PBE+D3(BJ) predicts that cubic perovskite AgMgF₃ (on the lattice of NaMgF3) has a theoretical band gap of 2.06 eV.
PET-MAD-S 1.6 (machine-learned potential) predicts that hexagonal WMoN₂ [P6₃/mmc] (-0.8% biaxial strain in the (0001) plane) has a volume of 9.9 Å³ per atom.
DFT-PBEsol gives tetragonal Mn₂Fe₂CoNi₃ [P4mm] (at 20 GPa) a largest spin moment on one atom of 2.080 μB.
DFT-PBEsol predicts that trigonal CdHgTe₂ [P3m1] (-0.5% uniaxial strain along [11-20]) has a volume of 34.3 Å³ per atom.
DFT (r2SCAN) gives trigonal TiNb₂N₃ [P3̄m1] a density of states within about 0.2 eV of the Fermi level of 0.442 states/eV per atom.
DFT-PBE predicts that a sheet of SnS2 has an electron affinity of 5.24 eV.
PET-OMAD-S+D3(BJ) (machine-learned potential) gives orthorhombic BaPbSn₂O₆ [Amm2] a volume of 13.6 Å³ per atom.
DFT-PBEsol predicts that monoclinic In₄GeO₈ [C2/m] (remark: doubtful) has a hole mass (harmonic mean over directions) of 4.726 m_e.
Experiment gives C (P63/mmc) a shear modulus of 9.7 GPa (graphite, polycrystal, 298 K, isotropic graphite, extrapolated to zero porosity), a Young's modulus of 1000 GPa (graphite, single crystal, whisker, tensile modulus along whisker axis) and a Poisson's ratio of 0.31 (graphite, polycrystal, 298 K, isotropic graphite, extrapolated to zero porosity). DFT (LDA) predicts that hexagonal graphite (C) has an energy relative to the R-3m (form 1) structure of -4.54 meV/atom, a shear modulus (Hill average) of 122.7 GPa, a Young's modulus (Hill average) of 294.5 GPa and a Poisson's ratio (Hill average) of 0.201.
DFT (LDA) gives monoclinic Ta₂Nb₂TiC₅ [Cm] (-1.2% biaxial strain in the (010) plane) a theoretical band gap of 0.00 eV.
DFT-PBEsol predicts that tetragonal HfVO₄ [P4/mmm] (at 12 GPa) has a lattice constant a of 3.406 Å, a lattice constant c of 4.790 Å, a density of 8.768 g/cm³, a mean distance to the nearest neighbour of 2.060 Å, a shortest distance from O to its first shell of neighbours of 2.049 Å and a longest distance from O to its first shell of neighbours of 2.510 Å.
DFT-PBE gives a two-dimensional crystal of TaWSe₄ (+2.4% uniaxial strain along a shortest lattice vector) a density of states within about 0.2 eV of the Fermi level of 0.494 states/eV per atom, an energy relative to the unstrained cell of 5.517 meV/atom and a uniaxial stress, positive in tension of 2.207 N/m.
DFT-PBEsol predicts that a two-dimensional crystal of BaSb₂Te₄ has a mean distance to the nearest neighbour of 3.107 Å, a height between the outermost atoms of 11.62 Å, a lattice constant a of 4.378 Å and a mean distance from the Ba site to its 6 nearest neighbours of 3.400 Å.
PBE+D3(BJ) predicts that trigonal HgZn₃S₄ [P3m1] has a mean electron mass of 0.13 electron masses.
DFT (r2SCAN) predicts that cubic SrCaHfPbO₆ [F4̄3m] has a density of 7.094 g/cm³, a mean distance to the nearest neighbour of 2.221 Å, a lattice constant a of 8.294 Å and a mean distance from the Pb site to its 6 nearest neighbours of 2.114 Å.
DFT-PBE predicts that rhombohedral MgCdS₂ [R3̄m] (-0.75% biaxial strain in the (0001) plane) has a mean electron mass of 0.29 electron masses.